[r2SCAN meta-GGA] V2Cr4Ga3N3 [C2/c]: maximum spin moment within an atomic sphere = 2.31 μB, altermagnetic stabilisation energy, min E_other − min EAM = -15 meV per magnetic atom